Simulation summary

* Hf-Ta-Nb compound HfTaNb4 [P2/m]: r²SCAN net spin moment 0.0 Bohr magnetons per atom
* LiNi2Al5 [I4/mmm]: r²SCAN net spin moment 0.0 Bohr magnetons per atom
* PdH [Fm-3m]: r2SCAN+rVV10 net spin moment 0.0 Bohr magnetons per atom
* LiTaOF4 [Pnma]: r²SCAN net spin moment 0.0 Bohr magnetons per atom
* SrCuPH [P4/nmm]: r²SCAN net spin moment 0.0 Bohr magnetons per atom
* potassium sodium vanadium oxide (KNaV2O6) [C2/c]: r²SCAN net spin moment 0.0 Bohr magnetons per atom
* BaPtGe2 [Cmcm]: r²SCAN net spin moment 0.0 Bohr magnetons per atom
* Ba4ZrB9N9F12 [C2]: r²SCAN net spin moment 0.0 Bohr magnetons per atom
* barium nickel antimonide (BaNiSb3) [Pm-3m]: r2SCAN+rVV10 net spin moment 0.0 Bohr magnetons per atom
* strontium nickel germanide (SrNi2Ge) [P63/mmc]: r2SCAN+rVV10 net spin moment 0.0 Bohr magnetons per atom
* titanium phosphide (Ti2P) [P-62m]: r²SCAN net spin moment 0.0 Bohr magnetons per atom
* potassium copper zirconium selenide (KCuZrSe3) [Cmmm]: HSE06 net spin moment 0.0 Bohr magnetons per atom
* Cu3Au-type LiAu3: PBEsol net spin moment 0.0 Bohr magnetons per atom
* Y-Ni compound YNi2 [I4/mmm]: r²SCAN net spin moment 0.0 Bohr magnetons per atom
* potassium lithium aluminum telluride (KLiAl2Te4) [I-4]: r²SCAN net spin moment 0.0 Bohr magnetons per atom
* lanthanum nickel chloride (La3NiCl3) [Pm-3m]: r2SCAN+rVV10 net spin moment 0.0 Bohr magnetons per atom
* zirconium nickel silicide (ZrNiSi3) [Cmmm]: r²SCAN net spin moment 0.0 Bohr magnetons per atom
* titanium ruthenium phosphide (TiRuP) [P-62m]: r²SCAN net spin moment 0.0 Bohr magnetons per atom
* rubidium palladium carbide (Rb2PdC2) [P-3m1]: r²SCAN net spin moment 0.0 Bohr magnetons per atom
* AgBr5Cl4 [I4/m]: r2SCAN+rVV10 net spin moment 0.0 Bohr magnetons per atom
* Ag2PdCl4 [P4/mmm]: r²SCAN net spin moment 0.0 Bohr magnetons per atom
* actinium tantalum oxide (AcTaO4) [I41/a]: r2SCAN+rVV10 net spin moment 0.0 Bohr magnetons per atom
* TaSi2P4 [R3m]: r²SCAN net spin moment 0.1 Bohr magnetons per atom
* Be2SiP3 [Imm2]: r²SCAN net spin moment 0.0 Bohr magnetons per atom